First-principles data

According to GFN1-xTB (tight binding), fluorite-type NiSi2 (ε_[111] = -2%, uniaxial) (remark: without LO-TO splitting) has an ω_max(Γ) of 207 cm⁻¹.

At the PET-OMat-S (machine-learned potential) level, hafnium nitride (HfN) (space group #225) (in the TiN lattice) (remark: without LO-TO splitting) shows an ω_max(Γ) of 658 cm⁻¹.